crystal, system, method, remark, result
Si(100)-(2×1):Br with one Br per dimer Si atom, "one impact of a neutral 50 eV Ar atom, incident at 75° from the normal, on a line that passes 1.68 Å from Br 2.1 Å above the top and 0.29 Å from Br 2.1 Å above the top, slab at 0 K, depths below the host's highest atom, negative above it", r2SCAN molecular dynamics, "one trajectory, not a mean", "E_kin,slab(t = 25.9 fs) 0.01 eV; E_kin,slab(t = 30.2 fs) 0.05 eV; E_kin,slab(t = 55.7 fs) 0.39 eV; E_kin,slab(t = 81.5 fs) 1.04 eV; E_kin,slab(t = 84.2 fs) 1.23 eV; E_kin,slab(t = 99.1 fs) 1.95 eV"
bare W(100) slab, "one impact of a neutral 8 eV He atom, incident along the normal, on a line that passes 0.70 Å from W at the top and 1.64 Å from W 1.5 Å below the top, slab at 0 K, depths below the host's highest atom, negative above it", r2SCAN molecular dynamics, "one trajectory, not a mean", "E_kin,slab(t = 88.6 fs) 0.14 eV"
bare Pt(111) slab, "one impact of a neutral 6.8 eV Xe atom, incident at 45° from the normal, on a line that passes 0.92 Å from Pt at the top and 1.05 Å from Pt at the top, slab at 0 K, depths below the host's highest atom, negative above it", r2SCAN molecular dynamics, "one trajectory, not a mean", "E_kin,slab(t = 357.1 fs) 1.58 eV"